DFT results

Calculations on orthorhombic RaPdF₄ (No. 36) with r2SCAN meta-GGA yield a volume of 16.9 Å3/atom.

Calculations on trigonal Sr₂EuSe₃ (No. 164) with r²SCAN+rVV10 yield a volume of 29.7 Å3/atom.

With r2SCAN meta-GGA, we obtain for trigonal NaBaLaH₆ (No. 143) a volume of 15.2 Å3/atom.

Calculations on orthorhombic YNiGaAl₃ (No. 63) with r2SCAN meta-GGA yield a volume of 16.9 Å3/atom.